First-principles data

When CuCoSb₂ in P3̄m1, #164 is calculated with r2SCAN (remark: metallic, and in good metals electrons carry most of the heat), the Pugh's ductility index (B/G) is 2.38, the P-wave velocity VP is 4.39 km/s, the transverse acoustic velocity is 2.28 km/s, the average sound speed v_avg is 2.55 km/s, the Debye characteristic temperature is 290 K and the theoretical minimum κL is 0.73 W/m·K.